DFT-r2SCAN predicts that MnFe2Si [Fm-3m] (+2.4% shear strain between [110] and [001]) has a mean nearest-neighbour distance of 2.373 Å, a shortest Mn–X distance (X in the first shell) of 2.380 Å and a maximum first-shell Mn–neighbour separation r_max of 2.425 Å.

PET-OMat-S (machine-learned potential) gives MgS₆Sr₅ [C2/m] (-1.2% strain applied along the [010] axis) a strain energy Es of 0.862 meV/atom and a stress along the uniaxial loading direction (positive for tension) of -0.883 GPa.

r2SCAN+D3(BJ)-ATM predicts that Cd₂SSe [P-4m2] (4:4 superlattice) has an average volume per atom of 27 A^3/atom.

HISS predicts that CuNiSb₂Sr₂ [P-6m2] has a frequency of the lowest Γ-point optical mode (negative values denote imaginary frequencies) of 62.24 cm-1.

DFT-r2SCAN gives copper zinc silicon sulfide (Cu₂ZnSiS₄) [Pmn2₁] (under an applied pressure of 5 GPa) (remark: without LO-TO splitting) a top zone-centre optical mode of 546 cm-1.

DFT (LDA) predicts that CuLaYZn [F-43m] has a DOS within ~0.2 eV of EF of 0.996 states/eV per atom and a mean Fermi velocity ⟨vF⟩ of 3.279 10⁵ m/s.

DFT-r2SCAN predicts that AsNi₅Zr [P4/mmm] has an average volume per atom of 13 A^3/atom.

DFT-r2SCAN predicts that Ta2Fe3Ni [R-3m] has a cell length a of 4.726 Å, a c-axis length of 12.07 Å, a calculated density of 12.55 g cm⁻³, a mean nearest-neighbour distance of 2.514 Å and an average bond length from Fe to its 6 closest atoms of 2.385 Å.

r2SCANh gives Rb3KI4 [Cmmm] (-1% biaxial strain in the (001) plane) a theoretical smallest direct gap of 5.010 eV.

DFT-PBEsol predicts that ScGa2N3 [Imm2] has an incompressibility of 170 GPa.

PET-OMAD-S (machine-learned potential) predicts that orthorhombic lanthanum yttrium oxide (-1.2% biaxial strain parallel to (001)) has a strain energy Es of 2.728 meV/atom and a mean in-plane stress σ∥ (positive = tensile) of -2.446 GPa.

vdW-DF3-opt1 predicts that sodium bisulfide (NaHS) [P2₁/m] has an average volume per atom of 17 A^3/atom.

DFT-r2SCAN gives BeMg₄SSe₄ [R3m] an orientationally averaged effective hole mass (harmonic average) of 0.650 mₑ.

SOGGA predicts that Al₄S₄SeTe [Imm2] (remark: doubtful: it includes the strain energy of another functional's geometry) has a ΔHf of -0.8 eV atom⁻¹.

PET-MAD-S 1.6 (machine-learned potential) predicts that BrCl₄INa₂S [I4] has a frequency of the lowest Γ-point optical mode (negative values denote imaginary frequencies) of 25.40 cm-1.

DFT-r2SCAN predicts that MoNZr [P4/nmm] (+0.5% strain applied along the [110] axis) has a DOS within ~0.2 eV of EF of 0.398 states/eV per atom, a Drude ħω_p (rms average over x, y and z) of 4.994 eV, a direction-averaged resistivity scaling figure of merit (ρ0λ) of 12.46 10⁻¹⁶ Ω m², a strain energy Es of 0.392 meV/atom and a stress along the uniaxial loading direction (positive for tension) of 2.030 GPa.